Computed values

decomposition of surface-bound Ir(CH₃C(O)CC(CH₃)O)(acac) to adsorbed iridium mono(acetylacetonate) and adsorbed CH₃C(O)CC(CH₃)O on the iridium (211) surface, acac: acetylacetonate | harmonic transition-state theory on RPBE//rev-vdW-DF2 | log10 k_fwd (s⁻¹) at 200 °C: 0.7 | log10 k_fwd (s⁻¹) at 300 °C: 2.7 | log10 k_fwd (s⁻¹) at 400 °C: 4.0 | log10 of the reverse reaction rate per site in s⁻¹ at unit coverages and 300 °C: -1.6
the reaction CH3CNHCH3* → CH3CNHCH2* + H* on Rh(111) | harmonic transition-state theory on rev-vdW-DF2 (remark: this method missed its lab check on barriers) | log10 k_fwd (s⁻¹) at 200 °C: 5.3 | log10 k_fwd (s⁻¹) at 300 °C: 6.6 | log10 k_fwd (s⁻¹) at 400 °C: 7.5 | log10 of the reverse reaction rate per site in s⁻¹ at unit coverages and 300 °C: 5.9